Calculated properties

crystal; system; theory; remark; ⁷³Ge Fermi contact hyperfine interaction [MHz]; ⁷³Ge axial hyperfine parameter b (defined by A∥ = a + 2b) [MHz]
germanium; nitrogen-carbon pair (N_Ge–C_Ge), at the measured lattice, charge -2, spin 1/2, about C1 symmetry, nucleus: Ge with 3 Ge at 2.49 to 2.53 Å, with the most spin; DFT-HSE06; "probably depends on the cell's size; the isotropic part lacks core polarization"; -207; -8.31